Calculated properties

formula, space group, system, theory, remark, result
ZrSnF6, P2/c, Al replacing Zr (Al_{Zr}), r2SCAN+rVV10 with HSE06 band edges, further charges may be stable, unpaired electron count at charge +3 0.00; unpaired electron count at charge +1 0.00; unpaired electron count at charge 0 1; unpaired electron count at charge -1 0.00
Ba4TiSb4, P42/nmc, Ba vacancy, r2SCAN+rVV10 with HSE06 band edges, -, unpaired electron count at charge +2 0.00; unpaired electron count at charge 0 0.00; unpaired electron count at charge -1 1; unpaired electron count at charge -2 0.00
Ba3MgSb2O9, P6_3/mmc, "Ba monovacancy (V_{Ba}), 4f position, fractional coordinates 1/3, 2/3, 0.09", r2SCAN with HSE06 band edges, -, unpaired electron count at charge -1 1; unpaired electron count at charge -2 0.00
cubic zinc indium sulfide, -, N replacing S (N_{S}), r2SCAN with HSE06 band edges, -, unpaired electron count at charge +3 0.00; unpaired electron count at charge +2 1; unpaired electron count at charge +1 0.00; unpaired electron count at charge -1 0.00
anti-CdCl2-type cesium oxide, R-3m, Sr replacing Cs (Sr_{Cs}), r2SCAN+rVV10 with HSE06 band edges, -, unpaired electron count at charge +1 0.00; unpaired electron count at charge 0 1
lithium hexatitanate, C2/m, Ti self-interstitial (Ti_{i}), r2SCAN with HSE06 band edges, further charges may be stable, unpaired electron count at charge +4 0.00; unpaired electron count at charge +3 1; unpaired electron count at charge +2 2; unpaired electron count at charge 0 0.00
Bi6MgO8(SO4)2, C2, interstitial O, r2SCAN with HSE06 band edges, further charges may be stable, unpaired electron count at charge +2 0.00; unpaired electron count at charge +1 1; unpaired electron count at charge 0 0.00; unpaired electron count at charge -2 0.00
alpha-neodymium metaborate, -, "C replacing O (C_{O}), 8f site at (0.1, 0.31, 0.99)", r2SCAN with HSE06 band edges, further charges may be stable, unpaired electron count at charge +4 0.00; unpaired electron count at charge +2 0.00; unpaired electron count at charge +1 1; unpaired electron count at charge 0 0.00; unpaired electron count at charge -1 1; unpaired electron count at charge -2 0.00